Simulation summary

crystal	case	method	remark	result
Cl-loss channel forming CFBr2⁻ in DEA to gaseous CFClBr2	-	B2GP-PLYP-D3(BJ)//ωB97X-D3(BJ)	not checked against measurements	0 K thermochemical threshold energy 0.83 eV
initially bare GaAs(110), after adsorbing 4.4 Cl per nm²	reaction HCl(g) → Cl(surface) + 1/2 H2(g), 1.35 nm² cell	RPBE//r²SCAN+rVV10	r2SCAN+rVV10 missed its lab check on metals; a rebuilt layer, which a real surface needn't reach	average reaction energy from zero to this coverage -0.57 eV